Computed values

| Formula | Symmetry | Case | Functional | Remark | ΔE<sub>f</sub> [eV atom⁻¹] | expt. |
|---|---|---|---|---|---|---|
| Cr1 O1 Pd1 Se1 | Cm, #8 | - | LDA | - | -0.76 | - |
| ordered Ga<sub>0.5</sub>Al<sub>0.5</sub>N | P3m1, #156 | P3m1 order with 33% unlike pairs | PET-MAD-S 1.6 (machine-learned potential) | - | -1.16 | - |
| Bi1 La1 Mn2 Sb1 | P3m1, #156 | - | MACE-MPA-0 (machine-learned potential) | - | -0.17 | - |
| Ni3Zn3GaSb | Amm2 | - | PET-OMat-S (machine-learned potential) | - | -0.06 | - |
| Ag5CuIn2 | Pm | - | PET-MAD-S 1.6 (machine-learned potential) | - | -0.01 | - |
| ordered W<sub>0.5</sub>Mo<sub>0.5</sub>O<sub>2</sub> | P-42<sub>1</sub>m, #113 | - | PBE | - | -1.90 | - |
| C6 Hf1 Si5 | P3m1, #156 | - | PET-MAD-S 1.6 (machine-learned potential) | - | -0.24 | - |
| WSnC2 | P3m1 | - | PET-OMat-S (machine-learned potential) | - | 0.84 | - |
| Ba2RuSnO6 | P4/mmm | - | PBEsol | doubtful: it includes the strain energy of another functional's geometry | -2.21 | - |
| TiPt<sub>2</sub>CoSi<sub>4</sub> (titanium platinum cobalt silicide) | Pm, #6 | - | PBEsol | doubtful: it includes the strain energy of another functional's geometry | -0.59 | - |
| Cu4 Mg1 S4 Se1 | R3m, #160 | - | PBEsol | - | -0.38 | - |
| CaBe<sub>2</sub>Ge<sub>2</sub> (calcium beryllium germanide) | P4/nmm, #129 | - | r2SCAN+D3(BJ) | doubtful: it includes the strain energy of another functional's geometry | -0.31 | - |
| RuCoNi<sub>2</sub>Si<sub>8</sub> (ruthenium cobalt nickel silicide) | R3m, #160 | - | SevenNet-0 (machine-learned potential) | - | -0.42 | - |
| cadmium aluminate | Pnma, #62 | - | PBE | - | -2.35 | CdAl2O4 (phase not stated): formation enthalpy -458.8 kcal/mol (298 K) |
| ordered Ga<sub>0.625</sub>Al<sub>0.375</sub>Se | P3m1, #156 | - | r2SCAN+rVV10 | doubtful: it includes the strain energy of another functional's geometry | -0.74 | - |
| GeSi2 | Imm2 | - | r2SCAN | - | 0.01 | - |